| Crystal | Symmetry | System | Theory | Remark | Result |
|---|---|---|---|---|---|
| Mn substituting for Ru at the coincidence interface of RuAl(110) with Ti(0001) | - | one solute atom per 1.26 nm², matched at 10:18 surface cells, rotated by 5.3°, Ti strained by -2.2% and -4.2% | DFT (r2SCAN) | this method missed its lab check; an idealized interface, with no sites tried inside the Ti; the conductor would break within itself first | Rice-Wang change in the work of separation per solute atom (negative if embrittling) (solute on the RuAl fracture surface) -0.68 eV; change in the work of separation per area (solute on the RuAl fracture surface) -0.09 J/m² |
| TaSi2 | #180 | unsupported Ø 0.58 nm nanowire with [10-10] axial orientation, made, 15 atoms per repeat, as Ta5Si10, 300 K, current along the wire | PBEsol + non-self-consistent spin-orbit coupling on rescaled r2SCAN geometries | not checked against measurements; partly reconstructed from the ideal cut | ballistic conductance (Fermi level shifted by -0.2 eV) 0.989 G₀; ballistic conductance (Fermi level shifted by -0.1 eV) 1.06 G₀; ballistic conductance (Fermi level shifted by +0.1 eV) 1.99 G₀; ballistic conductance (Fermi level shifted by +0.2 eV) 1.98 G₀ |
| clean Si0.25Ge0.75(001) (2 × 1) | - | band of the scissor of SiH2 bonded to C and Si (one mode per cell) at the reacting site after the step SiH3CH3(g) → SiH2CH3* + H* (at the two atoms of one dimer (bare Si and bare Si)), 2.5 nm² cell | r2SCAN+rVV10 | not checked against measurements; the product may have lower forms | infrared intensity (per cell, field normal to the surface) 2.9 km/mol |
| rhombohedral LiNbO3 | #161 | interstitial palladium atom | DD-RSH-CAM | this charge state isn't settled | distance from the Pd atom to its nearest neighbour, O (charge +6) 1.92 Å |
| B(NH2)2–NHB(NH2)2 cluster model of boron nitride with its B–N bond cleaved by H3PO4 in aqueous solution | - | 3 further explicit waters, etchant at 1 mol/L, associative path | ωB97M-V/SMD//B3LYP-D4 | this method missed its lab check; probably overstates the barrier, as another protonated group would leave first | gas-phase electronic part of the Gibbs energy barrier at 25 °C -48.3 kJ/mol; continuum solvation part of the Gibbs energy barrier at 25 °C 111.5 kJ/mol; zero-point part of the Gibbs energy barrier at 25 °C -13.0 kJ/mol; thermal enthalpy part of the Gibbs energy barrier at 25 °C 1.0 kJ/mol; entropic (-TΔS) part of the Gibbs energy barrier at 25 °C -1.9 kJ/mol |
| Si(111), with one CH3 on each top Si atom | - | O atom (in HO2Ru; bonded to Ru, and to 2 Si of the surface) of reacted RuO4 (split into HORu (with H from the slab, on C) and 3 × O (on Si)), coverage 0.87 per nm² | r2SCAN ΔSCF on r2SCAN+rVV10 geometries | not checked against measurements; other products may be lower | core-level O 1s binding-energy shift (relative to O bonded to Ru in gaseous RuO4) -3.48 eV; initial-state part of the O 1s shift (relative to O bonded to Ru in gaseous RuO4) -2.24 eV; final-state (screening) part of the O 1s shift (relative to O bonded to Ru in gaseous RuO4) -1.24 eV |
| fluorinated wurtzite ZnO (10-10) surface with an F coverage of 11.9 nm⁻² | - | ligand transfer F* + B(OCH3)3 → OCH3* + BF(OCH3)2, which hands OCH3 to a top Zn atom (originally bonded to 4 F and 1 O), 1.34 nm² cell | r2SCAN+rVV10 | the saddle covers only a later part of the step; the surface is metastable, as it has a lower form | zero-point correction to the transition-state energy (relative to the separated reactants) 0.01 eV |
| free-standing 2H-MoTe2 monolayer with Ga at the Mo site | - | - | hybrid DFT (HSE06) | not checked against measurements | formation energy when neutral (from solid Ga and bcc Mo) 3.04 eV |
| a-In-Zn-O (cation ratio In:Zn = 1:3) | - | Zn atom (bonded to 4 O and 1 H; to 5 O without the defect; 2.04 Å from the defect) at an O vacancy holding one H (charge +1; as H on metal; the missing O was bonded to 1 In and 3 Zn; nearest metals Zn at 1.7 Å, Zn at 2.2 Å, In at 2.2 Å, Zn at 2.5 Å and Zn at 3.2 Å) | HSE06 on r2SCAN geometries | such values missed their lab check; a learned potential made the glass | quadrupole coupling C_Q of ⁶⁷Zn -9.7 MHz |
| fluorinated α-Al2O3(0001), with 10.2 F per nm² | - | reaction Al* + 3 F* + PEt3(g) → Al vacancy + AlF3(PEt3)(g) at a top Al atom (originally bonded to 3 F and 3 O), in a rebuilt form of the surface, 1.37 nm² cell | RPBE//r2SCAN+rVV10 | not checked against measurements; the surface has many rebuilt forms, and lower ones may exist | overall reaction energy per atom removed 1.42 eV |
| an O vacancy with added N near the interface of amorphous HfO2 on amorphous In3GaZn2O8 | - | 6.4 Å into the amorphous In3GaZn2O8 from interface 1 | DFT (r2SCAN) | one site in one model; a metastable level in HSE06; the glass itself may hold the carrier; includes a wider rearrangement of the stack; the same calculation in HSE06 missed its lab check | transition level above valence band of amorphous In3GaZn2O8 (+3/+2) 0.34 eV |
| metal-ferroelectric-metal stack of (111)-oriented Pca2_1 Hf0.5Zr0.5O2 and Rh(111) electrodes at zero bias | - | 6 cation planes thick, ordered alloy, fcc Rh strained to fit the film, abrupt single-domain model, polarization counted from cubic fluorite, with 1 O added for each outermost cation at its top interface, polarized toward the top interface, at the interface that the polarization points away from | r2SCAN+rVV10 | not checked against measurements | areal density of contacts from the film's O to the electrode's Rh 11.0 per nm²; shortest length of contacts from the film's O to the electrode's Rh 1.96 Å; mean length of contacts from the film's O to the electrode's Rh 2.17 Å; areal density of contacts from the film's Hf to the electrode's Rh 15.5 per nm²; shortest length of contacts from the film's Hf to the electrode's Rh 2.95 Å; mean length of contacts from the film's Hf to the electrode's Rh 3.40 Å |
| clean GaAs(110) surface | - | C atom (bonded to F and 2 C; one of 2 alike) of intact adsorbed hexafluorobutadiene, coverage 0.74 per nm² | HSE06 ΔSCF on r2SCAN+rVV10 geometries | not checked against measurements; less sure, as electrons probably drifted into a level that the hole pulls down | core-level C 1s binding-energy shift (relative to C bonded to 2 C and F in gaseous C4F6) -2.35 eV |
| reaction of NH2OH with Si(SiH3)4 in water to give Si(ONH2)(SiH3)3 and SiH4 | - | undissociated molecules at 1 mol/L in pure water, no explicit solvent | ωB97M-V/SMD//B3LYP-D4 | checked against only a few measurements | Gibbs energy of reaction at 25 °C -43.6 kJ/mol; electronic energy of reaction -34.3 kJ/mol |
| a-In-Ga-O (cation ratio In:Ga = 1:2) | - | H atom (of a hydroxyl; nearest O at 0.973 and 2.21 Å; its O has Ga at 1.95 Å (which has 5 O), Ga at 2.06 Å (5 O), In at 2.39 Å (6 O)) at interstitial H (charge +1; as a hydroxyl; nearest metals Ga at 2.3 Å, Ga at 2.4 Å, In at 2.8 Å, Ga at 3.0 Å and Ga at 3.0 Å) | DFT (r2SCAN) | such values missed their lab check, which had only other elements; a learned potential made the glass | quadrupole coupling C_Q of ²H 0.277 MHz; field-gradient asymmetry η 0.08 |
| aqueous conversion of [Zn(C3H4N2)3(H2O)3]²⁺ (octahedral, singlet, ligand bound by 3 ring N, protonated at ring N ×3) to [Zn(C3H4N2)3(H2O)]²⁺ (tetrahedral, singlet, ligand bound by 3 ring N, protonated at ring N ×3) | - | balanced by liquid water; ligand, in any protonation state: imidazole | LC-ωPBE-D3(BJ)/SMD//B3LYP-D4 with no outer waters | not checked against measurements | standard Gibbs energy change at 25 °C -33.9 kJ/mol |
| non-polar orthorhombic (Pbcn) HfO2 with La on 6.25% of the cation sites and compensating vacancies on 1.56% of the O sites, with the dopants filling adjacent cation planes in turn, normal to the polar phase's b axis | - | stress-free, Hf30La2O63 cell | DFT-PBEsol | not checked against measurements | shortest edge of the pseudocubic cell 4.966 Å; middle edge of the pseudocubic cell 5.205 Å; longest edge of the pseudocubic cell 5.639 Å |
| amorphous oxide with a metal composition of In:Ga:Zn = 2:3:1 | - | In atom (bonded to 5 O; 3.22 Å from the defect) at interstitial H (charge +1; as a hydroxyl; nearest metals Ga at 2.3 Å, Zn at 2.5 Å, In at 2.6 Å, Ga at 3.0 Å and In at 3.2 Å) | DFT (r2SCAN) | not checked against measurements; a learned potential made the glass; without the cell's charged background, about 0.2 eV higher per unit of positive charge; with the core hole its sign may differ | initial-state In 1s binding-energy shift (relative to its element's mean in the defect-free film) 0.35 eV; initial-state In 1s binding-energy shift (relative to the same atom without the defect) 0.16 eV |
| a-Ga2O3 | - | O atom (bonded to 3 Ga; 3.61 Å from the defect) at interstitial H (charge +1; as a hydroxyl; nearest metals Ga at 2.4 Å, Ga at 2.7 Å, Ga at 3.1 Å, Ga at 3.3 Å and Ga at 3.3 Å) | HSE06 on r2SCAN geometries | such values missed their lab check; a learned potential made the glass | quadrupole coupling C_Q of ¹⁷O 6.39 MHz |
| rearranged form of amorphous Si3N4 with F and NH | - | one impact of a neutral 25 eV Br atom, incident along the normal, aimed at a point 0.1 Å from the highest Si atom, on a line that passes 0.69 Å from F 0.6 Å above the top and 0.10 Å from Si 0.8 Å below the top, slab at 0 K | r2SCAN molecular dynamics | one trajectory, not a mean; a learned potential made the glass | kinetic energy of the atoms that stay (at the run's end, after 238 fs) 7.93 eV; gain in potential energy (at the run's end, after 238 fs) 12.46 eV; energy carried off by the damping that stands for the surrounding solid (at the run's end, after 238 fs) 4.91 eV |
| bare AlAs(001)-c(4×4)β | - | reaction AsH3(g) → AsH2* + H* (dissociative adsorption) at the two atoms of one dimer (bare As and bare As), the dimer is the middle one of its block, 1.28 nm² cell | HSE06-D3(BJ)//r2SCAN+rVV10 | not checked against measurements; other bonds change too | reaction energy (from the separated reactants to the product) 0.77 eV |
| amorphous oxide with a metal composition of In:Ga:Zn = 1:3:2 | - | Ga atom (bonded to 5 O at 1.84 to 2.08 Å), defect-free, quenched sample 6 | r2SCAN with semicore states | such values missed their lab check; a learned potential made the glass | quadrupole coupling C_Q of ⁷¹Ga -21.5 MHz |
| the aqueous conversion of [Ag(C2O4)(OH)]²⁻ (linear, singlet, ligand bound by 1 carboxyl O) to [Ag(C2O4)(OH)]²⁻ (T-shaped, singlet, ligand bound by 2 carboxyl O) | - | ligand, in any protonation state: oxalate | ωB97M-V/SMD//B3LYP-D4 with no outer waters | not checked against measurements | standard Gibbs energy change at 25 °C 2.7 kJ/mol |
| a-Ga-Zn-O (cation ratio Ga:Zn = 2:1) | - | O atom (bonded to 3 Ga at 1.85 to 1.93 Å), defect-free, quenched sample 4 | LAK on r2SCAN geometries | such values missed their lab check; a learned potential made the glass | quadrupole coupling C_Q of ¹⁷O 4.76 MHz |